Relaxed structures from a DFT study of a free-standing (011) film of 8 cation layers cut from monoclinic (P21/c) Hf0.5Zr0.5O2; Hf and Zr in alternate planes, with 3 × (O added as a peroxide) on each face per 38 Å² cell

They can include metastable forms, forms that only their symmetry keeps from distorting, and reference structures, such as a clean host or a free molecule. Many lattices were held, and may come from another functional. Learned potentials proposed many of the starting structures, and made any amorphous part.

A film (8 Hf, 38 O and 8 Zr atoms), relaxed in r2SCAN+rVV10:
54
Lattice="5.1073 0 0 0.8419 7.3607 0 0 0 29.4" pbc="T T F"
O 1.602 5.587 7.009
O 1.805 2.557 7.111
O 3.941 6.872 7.677
O 0.62 2.677 8.008
O 3.866 0.659 8.146
O 1.562 6.318 8.293
Zr 2.144 4.236 8.448
Hf 1.823 0.944 8.554
O 4.006 4.66 9.074
O 2.753 2.467 9.592
Zr 4.978 6.48 9.648
O 0.232 1.066 10.093
O 1.07 4.565 10.234
Hf 4.578 3.043 10.251
O 3.249 7.211 10.307
O 3.514 3.833 11.757
O 5.672 6.495 11.817
Zr 1.308 0.651 11.922
O 0.659 2.716 12.04
Hf 1.696 4.664 12.277
O 3.099 1.227 12.764
O 2.85 6.232 12.915
Zr 4.19 2.816 13.54
O 5.264 4.771 13.777
Hf 4.632 6.791 13.75
O 0.245 0.922 13.883
O 2.414 3.69 14.074
O 2.684 0.104 15.331
O 4.855 2.861 15.561
Zr 1.318 4.359 15.681
O 5.795 6.403 15.668
Hf 0.913 0.987 15.883
O 2.033 2.543 16.621
O 3.097 4.906 16.557
Zr 4.273 6.509 17.171
O 4.478 1.106 17.397
Hf 3.769 3.128 17.535
O 1.619 0.007 17.611
O 5.342 4.629 17.668
O 2.598 3.755 19.114
Zr 0.631 0.759 19.187
O 5.029 6.608 19.258
O 4.896 2.711 19.357
O 2.501 1.226 19.834
Hf 0.821 4.562 19.791
O 2.299 6.186 19.888
Zr 3.284 2.906 20.935
Hf 3.931 6.931 21.014
O 4.382 4.912 21.133
O 1.799 6.894 21.103
O 1.205 3.104 21.343
O 4.389 1.141 21.687
O 1.943 4.301 21.738
O 3.08 1.213 22.391

A film (8 Hf, 38 O and 8 Zr atoms), relaxed in r2SCAN+rVV10:
54
Lattice="5.1073 0 0 0.8419 7.3607 0 0 0 29.3" pbc="T T F"
O 1.632 5.558 7.003
O 1.83 2.529 7.109
O 3.971 6.845 7.674
O 0.647 2.649 8.008
O 3.895 0.633 8.143
O 1.59 6.291 8.287
Zr 2.175 4.209 8.443
Hf 1.852 0.915 8.552
O 4.037 4.634 9.066
O 2.783 2.44 9.588
Zr 5.008 6.456 9.647
O 0.262 1.035 10.09
Hf 4.612 3.015 10.239
O 1.101 4.543 10.228
O 3.278 7.181 10.305
O 3.551 3.813 11.744
O 5.704 6.471 11.818
Zr 1.339 0.627 11.923
O 0.693 2.69 12.026
Hf 1.733 4.638 12.266
O 3.137 1.198 12.749
O 2.879 6.206 12.923
Zr 4.226 2.789 13.526
Hf 4.667 6.775 13.747
O 5.296 4.746 13.764
O 0.278 0.909 13.886
O 2.442 3.643 14.049
O 2.694 0.106 15.328
O 4.891 2.835 15.551
Zr 1.35 4.343 15.646
O 5.813 6.395 15.639
Hf 0.928 0.968 15.91
O 3.146 4.881 16.484
O 2.06 2.529 16.639
Zr 4.25 6.496 17.13
O 4.468 1.094 17.405
Hf 3.826 3.121 17.508
O 5.412 4.622 17.589
O 2.431 7.306 17.665
O 2.748 3.882 19.087
Zr 0.544 0.732 19.243
O 4.907 6.544 19.173
O 4.99 2.751 19.328
Hf 0.973 4.652 19.607
O 2.359 1.249 19.913
O 2.004 6.316 20.328
Hf 3.841 6.834 20.944
Zr 3.357 2.818 20.954
O 4.438 4.795 20.995
O 4.58 1.005 21.333
O 1.37 3.323 21.303
O 2.313 4.011 22.2
O 3.453 1.068 22.297
O 4.633 5.519 22.278

A film (8 Hf, 38 O and 8 Zr atoms), relaxed in r2SCAN+rVV10:
54
Lattice="5.1073 0 0 0.8419 7.3607 0 0 0 29.7" pbc="T T F"
O 1.608 5.564 6.975
O 1.81 2.536 7.082
O 3.946 6.853 7.644
O 0.624 2.656 7.977
O 3.869 0.64 8.115
O 1.565 6.298 8.258
Zr 2.148 4.216 8.417
Hf 1.826 0.923 8.523
O 4.012 4.639 9.038
O 2.756 2.446 9.565
Zr 4.982 6.462 9.617
O 0.236 1.045 10.062
Hf 4.582 3.024 10.217
O 1.074 4.55 10.202
O 3.251 7.184 10.275
O 3.522 3.825 11.723
O 5.68 6.477 11.786
Zr 1.315 0.636 11.891
O 0.665 2.7 12.001
Hf 1.703 4.645 12.244
O 3.116 1.206 12.71
O 2.852 6.215 12.899
Zr 4.195 2.799 13.503
O 5.269 4.759 13.744
Hf 4.64 6.782 13.713
O 0.257 0.913 13.849
O 2.405 3.641 14.034
O 2.706 0.135 15.295
O 4.86 2.843 15.516
Zr 1.318 4.348 15.639
O 5.817 6.402 15.623
Hf 0.922 0.97 15.85
O 3.119 4.889 16.46
O 2.015 2.53 16.641
Zr 4.282 6.495 17.121
O 4.503 1.138 17.362
Hf 3.766 3.139 17.492
O 5.35 4.601 17.588
O 2.475 7.31 17.62
Zr 0.648 0.836 19.132
O 2.601 3.934 19.058
O 5.027 6.594 19.09
O 4.861 2.772 19.354
Hf 0.809 4.655 19.713
O 2.536 1.294 19.872
O 2.043 6.482 20.372
Zr 3.283 3.104 20.918
O 4.363 4.993 21.047
Hf 4.073 7.062 21.04
O 0.294 0.053 21.133
O 1.213 3.147 21.309
O 1.868 4.404 21.683
O 3.768 1.475 22.19
O 2.679 0.619 22.725

A film (8 Hf, 38 O and 8 Zr atoms), relaxed in r2SCAN+rVV10:
54
Lattice="5.1073 0 0 0.8419 7.3607 0 0 0 29.3" pbc="T T F"
O 1.897 2.647 6.989
O 3.849 7.022 7.45
O 0.885 5.673 7.562
O 0.658 2.686 7.825
O 3.947 0.654 7.969
Zr 2.155 4.22 8.414
Hf 1.862 1.03 8.467
O 1.821 6.352 8.473
O 3.976 4.674 9.044
Zr 5.006 6.461 9.434
O 2.756 2.516 9.51
O 0.247 1.132 9.974
O 1.062 4.518 10.149
Hf 4.59 3.059 10.214
O 3.342 7.313 10.196
O 3.508 3.82 11.699
O 5.709 6.496 11.69
Zr 1.327 0.646 11.798
O 0.669 2.716 11.978
Hf 1.701 4.674 12.206
O 3.101 1.235 12.694
O 2.879 6.238 12.791
Zr 4.198 2.809 13.471
O 5.274 4.78 13.69
Hf 4.648 6.8 13.653
O 0.259 0.913 13.796
O 2.431 3.713 14.003
O 2.696 0.084 15.239
O 4.872 2.86 15.481
Zr 1.331 4.358 15.607
O 5.812 6.4 15.588
Hf 0.929 0.979 15.795
O 2.052 2.534 16.533
O 3.109 4.901 16.489
Zr 4.29 6.503 17.088
O 4.494 1.101 17.311
O 1.638 0.006 17.526
Hf 3.782 3.121 17.458
O 5.356 4.622 17.59
O 2.61 3.744 19.035
Zr 0.646 0.753 19.1
O 5.043 6.604 19.175
O 4.911 2.703 19.277
Hf 0.835 4.556 19.712
O 2.515 1.22 19.753
O 2.314 6.18 19.802
Zr 3.298 2.898 20.857
Hf 3.945 6.925 20.931
O 1.813 6.887 21.017
O 4.395 4.906 21.051
O 1.219 3.097 21.264
O 4.403 1.132 21.608
O 1.958 4.295 21.658
O 3.092 1.205 22.311

A film (8 Hf, 38 O and 8 Zr atoms), relaxed in r2SCAN+rVV10:
54
Lattice="5.1073 0 0 0.8419 7.3607 0 0 0 29.4" pbc="T T F"
O 1.626 5.563 7.014
O 1.825 2.535 7.121
O 3.964 6.852 7.684
O 0.641 2.655 8.018
O 3.887 0.64 8.153
O 1.584 6.297 8.297
Zr 2.166 4.215 8.455
Hf 1.845 0.921 8.562
O 4.03 4.639 9.077
O 2.775 2.445 9.601
Zr 5 6.46 9.655
O 0.254 1.042 10.1
O 1.093 4.549 10.24
Hf 4.603 3.022 10.253
O 3.271 7.186 10.314
O 3.541 3.82 11.758
O 5.697 6.477 11.827
Zr 1.332 0.634 11.929
O 0.684 2.698 12.038
Hf 1.723 4.644 12.281
O 3.13 1.206 12.756
O 2.871 6.214 12.933
Zr 4.215 2.799 13.539
O 5.287 4.752 13.779
Hf 4.66 6.78 13.753
O 0.271 0.918 13.892
O 2.431 3.649 14.069
O 2.699 0.113 15.335
O 4.885 2.847 15.565
O 5.814 6.402 15.647
Zr 1.34 4.356 15.676
Hf 0.935 0.972 15.901
O 3.149 4.89 16.491
O 2.051 2.535 16.66
Zr 4.267 6.493 17.149
O 4.47 1.097 17.394
Hf 3.826 3.138 17.503
O 5.413 4.644 17.63
O 2.431 7.305 17.652
O 2.707 3.912 19.091
Zr 0.553 0.761 19.194
O 4.915 6.56 19.205
O 4.908 2.758 19.32
O 2.403 1.291 19.83
Hf 0.993 4.664 19.755
O 1.998 6.445 20.322
Zr 3.317 2.851 20.891
Hf 3.84 6.901 20.943
O 4.417 4.837 21.095
O 1.262 3.128 21.265
O 4.528 1.072 21.406
O 2.021 4.279 21.739
O 3.337 1.175 22.295
O 4.397 5.575 22.386
